Calculated properties

AlVO₄ (aluminum vanadate) (Pc, No. 7) | HSE06 | theoretical energy gap: 1.8 eV